First-principles data

| Crystal | Symmetry | Functional | Remark | Result |
|---|---|---|---|---|
| Sc2Ni2Si | No. 71 | r²SCAN | - | resistivity–mean free path product along the worst axis 24.9 ×10⁻¹⁶ Ω m² |
| Au7Zn2Ga | No. 15 | r²SCAN | - | resistivity–mean free path product along the worst axis 14.9 ×10⁻¹⁶ Ω m² |
| Zr4PdAl | No. 97 | r²SCAN | - | Pd quadrupolar coupling constant CQ (absolute value) 30.5 MHz; position of the highest-frequency peak in the palladium NQR spectrum 9.16 MHz; Vzz(Al) 1.52 ×10²¹ V/m²; asymmetry parameter η of the Al EFG tensor 0.00; Al quadrupolar coupling constant CQ (absolute value) 5.37 MHz; position of the highest-frequency peak in the aluminum NQR spectrum 1.61 MHz |
| Fe5Sn | No. 65 | r²SCAN | - | theoretical Eg (with SOC) 0.00 eV |
| Rh2VTe6 | C2/m | r²SCAN+rVV10 | - | E_form -0.41 eV per atom |
| La4MnSn8 | No. 25 | r²SCAN | - | max. atomic-sphere spin moment ms 3.81 Bohr magnetons |
| Ga2MoO6 | No. 136 | r²SCAN shifted to the HSE06 gap | - | theoretical absorption edge offset above Eg 0.87 eV; photon energy at which the direct absorption coefficient reaches 10 μm⁻¹ 3.53 eV; α at 589 nm (direct transitions only) 0.00 per μm; ideal PCE at 0.5 μm absorber thickness (direct transitions only) 4.8 % |
| Sr2AgF6 | Cmce | HSE | - | maximum absolute site-projected moment within Ag spheres 0.62 Bohr magnetons |
| NaSbPo2 | C2/c | HSE | - | theoretical VBM–CBM gap 0.11 eV |
| CsDyS2 | No. 166 | r²SCAN+rVV10 shifted to the HSE06 gap | 4f levels left out | photon energy at which the direct absorption coefficient reaches 1 μm⁻¹ 3.62 eV; theoretical absorption edge offset above Eg 0.63 eV; photon energy at which the direct absorption coefficient reaches 10 μm⁻¹ 3.77 eV; α at 589 nm (direct transitions only) 0.00 per μm; ideal PCE at 0.5 μm absorber thickness (direct transitions only) 0.6 % |
| Ca3PdSn3 | No. 12 | r²SCAN | - | ωp 2.83 eV; RMS Fermi velocity 5.30 ×10⁵ m/s; electrical resistivity times electron MFP 34.3 ×10⁻¹⁶ Ω m²; minimum unscreened plasma frequency 1.90 eV; Drude plasma energy (maximum over directions) 3.92 eV; ρ0λ along the best axis 19.0 ×10⁻¹⁶ Ω m² |
| C10H32CuN2O14P4 | No. 2 | r²SCAN+rVV10 shifted to the HSE06 gap | - | photon energy at which the direct absorption coefficient reaches 1 μm⁻¹ 5.36 eV; theoretical absorption edge offset above Eg 0.60 eV; photon energy at which the direct absorption coefficient reaches 10 μm⁻¹ 6.38 eV; α at 589 nm (direct transitions only) 0.00 per μm; ideal PCE at 0.5 μm absorber thickness (direct transitions only) 0.0 % |